Computed values

According to transition-state theory with Eckart tunneling on CCSD(T)//ωB97X-D3(BJ), the protonolysis reaction Si(CH3)3(NH2)(g) + NH3(g) → Si(CH3)2(NH2)2(g) + CH4(g) (remark: the same calculation in ωB97M-V missed its lab check on rates) has a log10 of the high-pressure-limit rate constant (cm³ molecule⁻¹ s⁻¹) at 100 °C of -41.9, a log10 of the high-pressure-limit rate constant (cm³ molecule⁻¹ s⁻¹) at 200 °C of -36.1, a log10 of the high-pressure-limit rate constant (cm³ molecule⁻¹ s⁻¹) at 300 °C of -32.2 and a log10 of the high-pressure-limit rate constant (cm³ molecule⁻¹ s⁻¹) at 400 °C of -29.4.

According to transition-state theory with Eckart tunneling on CCSD(T)//ωB97X-D3(BJ), the gas-phase protolysis TaF5 + CH3C(O)OH → Ta(CH3C(O)O)F4 + HF (remark: the same calculation in ωB97M-V missed its lab check on rates; overstated, as the saddle lies below the reactants; its basis overbinds saddles with such heavy atoms, so the barrier is probably too low) has a log10 of the high-pressure-limit rate constant (cm³ molecule⁻¹ s⁻¹) at 100 °C of -12.0, a log10 of the high-pressure-limit rate constant (cm³ molecule⁻¹ s⁻¹) at 200 °C of -12.6, a log10 of the high-pressure-limit rate constant (cm³ molecule⁻¹ s⁻¹) at 300 °C of -13.0 and a log10 of the high-pressure-limit rate constant (cm³ molecule⁻¹ s⁻¹) at 400 °C of -13.2.

At the transition-state theory with Eckart tunneling on PBE0-D3(BJ)//ωB97X-D3(BJ) level, the protonolysis reaction Ga(C2H5)3(g) + PH3(g) → Ga(C2H5)2(PH2)(g) + C2H6(g) (remark: the same calculation in ωB97M-V missed its lab check on rates) shows a log10 of the high-pressure-limit rate constant (cm³ molecule⁻¹ s⁻¹) at 100 °C of -24.7, a log10 of the high-pressure-limit rate constant (cm³ molecule⁻¹ s⁻¹) at 200 °C of -22.5, a log10 of the high-pressure-limit rate constant (cm³ molecule⁻¹ s⁻¹) at 300 °C of -20.9 and a log10 of the high-pressure-limit rate constant (cm³ molecule⁻¹ s⁻¹) at 400 °C of -19.7.

According to transition-state theory with Eckart tunneling on PW6B95-D3(BJ)//ωB97X-D3(BJ), the protonolysis reaction SiCl(CH3)3(g) + PH3(g) → CH3Si(CH3)2PH2(g) + HCl(g) (remark: the same calculation in ωB97M-V missed its lab check on rates) has a log10 of the high-pressure-limit rate constant (cm³ molecule⁻¹ s⁻¹) at 100 °C of -34.2, a log10 of the high-pressure-limit rate constant (cm³ molecule⁻¹ s⁻¹) at 200 °C of -29.7, a log10 of the high-pressure-limit rate constant (cm³ molecule⁻¹ s⁻¹) at 300 °C of -26.8 and a log10 of the high-pressure-limit rate constant (cm³ molecule⁻¹ s⁻¹) at 400 °C of -24.7.